Calculated properties

PET-OMAD-S (machine-learned potential) predicts that B4PAsSb2 (Amm2) has a Debye temperature from elastic constants of 531.1 K.
PBEsol predicts that tetragonal ordered YSc0.5In0.5N2 (P4mm) has a Debye temperature from elastic constants of 580.6 K.
PBEsol gives orthorhombic NbTaAl (Imma) a Debye temperature from elastic constants of 393.3 K.
PBEsol predicts that rhombohedral ordered Mg0.25Cd0.25Zn0.5O (R3m) has a Debye temperature from elastic constants of 343.5 K.
PET-OMAD-S (machine-learned potential) gives monoclinic Cs2KInCl4 (P2/m) a Debye temperature from elastic constants of 149.1 K.
PBEsol predicts that tetragonal B3N2P (I-4m2) has a Debye temperature from elastic constants of 1449 K.
PBEsol predicts that monoclinic SrTeF6 (C2/m) has a Debye temperature from elastic constants of 245.4 K.
PBEsol predicts that orthorhombic Hf3ZrCN3 (Pmmm) has a Debye temperature from elastic constants of 564.9 K.
PBEsol gives monoclinic Ba2Ag2O3 (C2/m) a Debye temperature from elastic constants of 206.5 K.
PBEsol gives tetragonal K2SrLa3Ca6 (I4mm) a Debye temperature from elastic constants of 158.8 K.
AM05 gives rhombohedral BaMgAg2 (R-3m) a Debye temperature from elastic constants of 205.1 K.
PBEsol predicts that orthorhombic TaHfMo2P4 (Amm2) has a Debye temperature from elastic constants of 492.8 K.
PBEsol gives Cu3AsTe2Se2 (C2) a Debye temperature from elastic constants of 218.4 K.
PBEsol predicts that monoclinic TlIn4Cl2Br3 (C2/m) has a Debye temperature from elastic constants of 115.6 K.
PET-OMat-S (machine-learned potential) predicts that PdNi2Ga (P4/mmm) has a Debye temperature from elastic constants of 352.0 K.
PBEsol gives orthorhombic WRuIr2 (Amm2) a Debye temperature from elastic constants of 463.9 K.